First-principles data

HSE predicts that a V_O–F complex near the interface of SiO<sub>2</sub> with Si(001), model 3 (Si side of interface 1, d = 0.3 Å) (remark: one site in one model; this method missed its lab check) has a +1/-1 trap level above the silicon valence band edge of 0.96 eV. HISS predicts that a near-interface V_Si in the HfO<sub>2</sub>/SiO<sub>2</sub>/Si(110) gate stack (0.8 Å into the Si from interface 1, the upper (110) face of Si against SiO2, at a site bonded to 1 O + 3 Si) (remark: one site in one model; includes a wider rearrangement of the stack; the same calculation in HSE06 missed its lab check) has a +2/0 trap level above the silicon valence band edge of 0.01 eV.